crystal & space group & system & functional & γ$_{surf}$ [J m-2] \\
\hline
Cd2SeTe & P3m1 & (11-20) surface, 6.7 Å film & MACE-MPA-0 (machine-learned potential) & 0.19 \\